{"formula": "Ga4PSb3", "sg": "Cm", "xc": "DFT (r2SCAN)", "a [Å]": 15.66, "lattice parameter b [Å]": 4.203, "unit-cell parameter c [Å]": 7.281, "ρ [g/cc]": 5.281, "avg. NN distance rNN [Å]": 2.516, "β (conventional cell) [deg]": 117.6}